DFT results

hybrid DFT (HSE06) predicts that a neutral Te vacancy (site 6 of 6) in BeHg2Te3 [P3m1] (36-atom cell) has a calculated electronic gap between occupied and empty levels of 0.455 eV, a net spin magnetisation per cell of 0.000 μB and a max. atomic spin moment ms of 0.000 μB.